According to r²SCAN, interstitial H in AuAl2 (Fm-3m) (under 1 bar of H2, if no compound forms) (remark: not checked against measurements) has a base-10 logarithm of the solid solubility of hydrogen at 100 °C in atoms per matrix atom of -16.1, a base-10 logarithm of the solid solubility of hydrogen at 400 °C in atoms per matrix atom of -9.9 and a base-10 logarithm of the solid solubility of hydrogen at 800 °C in atoms per matrix atom of -7.0.
According to PBEsol on rescaled r2SCAN geometries, a hydrogen interstitial in OsAl intermetallic (Pm-3m) (p(H2) = 1 bar, compound formation neglected) (remark: not checked against measurements) has a base-10 logarithm of the solid solubility of hydrogen at 100 °C in atoms per matrix atom of -9.6, a base-10 logarithm of the solid solubility of hydrogen at 400 °C in atoms per matrix atom of -6.6 and a base-10 logarithm of the solid solubility of hydrogen at 800 °C in atoms per matrix atom of -5.2.
According to RPBE, vacancy-trapped hydrogen in nickel (Fm-3m) (ferromagnetic, equilibrium vacancy concentration, p(H2) = 1 bar, assuming no compound formation) (remark: not checked against measurements) has a base-10 logarithm of the solid solubility of hydrogen at 100 °C in atoms per matrix atom of -20.2, a base-10 logarithm of the solid solubility of hydrogen at 400 °C in atoms per matrix atom of -12.3 and a base-10 logarithm of the solid solubility of hydrogen at 800 °C in atoms per matrix atom of -8.5.
According to RPBE on rescaled r2SCAN geometries, H trapped at a vacancy in Ru (P63/mmc) (vacancies in equilibrium, under 1 bar of H2, if no compound forms) (remark: not checked against measurements) has a base-10 logarithm of the solid solubility of hydrogen at 100 °C in atoms per matrix atom of -38.1, a base-10 logarithm of the solid solubility of hydrogen at 400 °C in atoms per matrix atom of -22.5 and a base-10 logarithm of the solid solubility of hydrogen at 800 °C in atoms per matrix atom of -15.2.
At the r²SCAN level, a hydrogen interstitial in molybdenum mononitride (Pnma) (p(H2) = 1 bar, compound formation neglected) (remark: not checked against measurements; the defect's cell may have distorted, which slightly raises its energy) shows a base-10 logarithm of the solid solubility of hydrogen at 100 °C in atoms per matrix atom of -30.7, a base-10 logarithm of the solid solubility of hydrogen at 400 °C in atoms per matrix atom of -18.6 and a base-10 logarithm of the solid solubility of hydrogen at 800 °C in atoms per matrix atom of -13.0.
At the PBEsol on rescaled r2SCAN geometries level, interstitial H in Mo (Im-3m) (under 1 bar of H2, if no compound forms) shows a base-10 logarithm of the solid solubility of hydrogen at 100 °C in atoms per matrix atom of -10.0, a base-10 logarithm of the solid solubility of hydrogen at 400 °C in atoms per matrix atom of -6.8 and a base-10 logarithm of the solid solubility of hydrogen at 800 °C in atoms per matrix atom of -5.4.
According to r2SCAN+rVV10 on rescaled r2SCAN geometries, a hydrogen interstitial in osmium (P6_3/mmc) (p(H2) = 1 bar, compound formation neglected) has a base-10 logarithm of the solid solubility of hydrogen at 100 °C in atoms per matrix atom of -15.3, a base-10 logarithm of the solid solubility of hydrogen at 400 °C in atoms per matrix atom of -10.0 and a base-10 logarithm of the solid solubility of hydrogen at 800 °C in atoms per matrix atom of -7.5.
At the r2SCAN+rVV10 on rescaled r2SCAN geometries level, vacancy-trapped hydrogen in copper (Fm-3m) (equilibrated vacancies, P_H2 = 1 bar, provided no compound phase forms) (remark: not checked against measurements) shows a base-10 logarithm of the solid solubility of hydrogen at 100 °C in atoms per matrix atom of -20.7, a base-10 logarithm of the solid solubility of hydrogen at 400 °C in atoms per matrix atom of -12.6 and a base-10 logarithm of the solid solubility of hydrogen at 800 °C in atoms per matrix atom of -8.8.
According to PBEsol on rescaled r2SCAN geometries, vacancy-trapped hydrogen in rhenium (P6_3/mmc) (equilibrated vacancies, P_H2 = 1 bar, provided no compound phase forms) (remark: not checked against measurements) has a base-10 logarithm of the solid solubility of hydrogen at 100 °C in atoms per matrix atom of -44.2, a base-10 logarithm of the solid solubility of hydrogen at 400 °C in atoms per matrix atom of -25.9 and a base-10 logarithm of the solid solubility of hydrogen at 800 °C in atoms per matrix atom of -17.5.
At the r²SCAN level, vacancy-trapped hydrogen in tungsten (Pm-3n) (the lowest of the inequivalent W sites, vacancies in equilibrium, under 1 bar of H2, if no compound forms) (remark: not checked against measurements) shows a base-10 logarithm of the solid solubility of hydrogen at 100 °C in atoms per matrix atom of -48.2, a base-10 logarithm of the solid solubility of hydrogen at 400 °C in atoms per matrix atom of -27.9 and a base-10 logarithm of the solid solubility of hydrogen at 800 °C in atoms per matrix atom of -18.5.
According to RPBE on rescaled r2SCAN geometries, a hydrogen interstitial in ScAl intermetallic (Pm-3m) (p(H2) = 1 bar, compound formation neglected) (remark: not checked against measurements) has a base-10 logarithm of the solid solubility of hydrogen at 100 °C in atoms per matrix atom of -8.0, a base-10 logarithm of the solid solubility of hydrogen at 400 °C in atoms per matrix atom of -5.8 and a base-10 logarithm of the solid solubility of hydrogen at 800 °C in atoms per matrix atom of -4.7.
According to PBEsol on rescaled r2SCAN geometries, a hydrogen interstitial in divanadium nitride (P-31m) (p(H2) = 1 bar, compound formation neglected) (remark: not checked against measurements) has a base-10 logarithm of the solid solubility of hydrogen at 400 °C in atoms per matrix atom of -2.0 and a base-10 logarithm of the solid solubility of hydrogen at 800 °C in atoms per matrix atom of -2.7.
According to PBEsol on rescaled RPBE geometries, a hydrogen interstitial in cobalt (P6_3/mmc) (ferromagnetic, p(H2) = 1 bar, assuming no compound formation) has a base-10 logarithm of the solid solubility of hydrogen at 400 °C in atoms per matrix atom of -2.3 and a base-10 logarithm of the solid solubility of hydrogen at 800 °C in atoms per matrix atom of -2.7.
At the r²SCAN level, a hydrogen interstitial in titanium diboride (P6/mmm) (p(H2) = 1 bar, compound formation neglected) (remark: not checked against measurements) shows a base-10 logarithm of the solid solubility of hydrogen at 100 °C in atoms per matrix atom of -25.0, a base-10 logarithm of the solid solubility of hydrogen at 400 °C in atoms per matrix atom of -15.4 and a base-10 logarithm of the solid solubility of hydrogen at 800 °C in atoms per matrix atom of -11.0.
According to PBEsol on rescaled r2SCAN geometries, interstitial H in Nb2N (P-31m) (under 1 bar of H2, if no compound forms) (remark: not checked against measurements) has a base-10 logarithm of the solid solubility of hydrogen at 800 °C in atoms per matrix atom of -2.5.
At the PBEsol on rescaled r2SCAN geometries level, interstitial H in V (Im-3m) (under 1 bar of H2, if no compound forms) (remark: run without spin, though r2SCAN would give the crystal moments; beyond the dilute limit, so only a formal value) shows a base-10 logarithm of the solid solubility of hydrogen at 100 °C in atoms per matrix atom of 3.2, a base-10 logarithm of the solid solubility of hydrogen at 400 °C in atoms per matrix atom of 0.5 and a base-10 logarithm of the solid solubility of hydrogen at 800 °C in atoms per matrix atom of -0.8.
At the r²SCAN level, interstitial H in WN (Pm-3m) (under 1 bar of H2, if no compound forms) (remark: not checked against measurements) shows a base-10 logarithm of the solid solubility of hydrogen at 100 °C in atoms per matrix atom of -5.2, a base-10 logarithm of the solid solubility of hydrogen at 400 °C in atoms per matrix atom of -4.7 and a base-10 logarithm of the solid solubility of hydrogen at 800 °C in atoms per matrix atom of -4.4.
At the PBEsol on rescaled r2SCAN geometries level, a hydrogen interstitial in ditungsten carbide (P-31m) (p(H2) = 1 bar, compound formation neglected) (remark: not checked against measurements) shows a base-10 logarithm of the solid solubility of hydrogen at 100 °C in atoms per matrix atom of -7.7, a base-10 logarithm of the solid solubility of hydrogen at 400 °C in atoms per matrix atom of -5.7 and a base-10 logarithm of the solid solubility of hydrogen at 800 °C in atoms per matrix atom of -4.7.
At the r2SCAN+rVV10 on rescaled r2SCAN geometries level, interstitial H in WC (P-6m2) (under 1 bar of H2, if no compound forms) (remark: not checked against measurements) shows a base-10 logarithm of the solid solubility of hydrogen at 100 °C in atoms per matrix atom of -12.6, a base-10 logarithm of the solid solubility of hydrogen at 400 °C in atoms per matrix atom of -8.7 and a base-10 logarithm of the solid solubility of hydrogen at 800 °C in atoms per matrix atom of -6.8.